{"compound": "Mo2ScCaO8", "space_group": "I-4, no. 82", "method": "r2SCAN+U shifted to the HSE06 gap", "static index of refraction (electronic only)": 2.31, "high-frequency relative permittivity": 5.32, "refractive index at 589 nm": 2.13, "long-wavelength birefringence": 0.100, "birefringence at a wavelength of 589 nm": 0.327, "direct optical absorption onset E_onset at 1 μm⁻¹ [eV]": 1.87}